Calculated properties

K2ThCl8 (space group C2/m, #12) by r²SCAN+rVV10 => ρ 2.67 g/cm³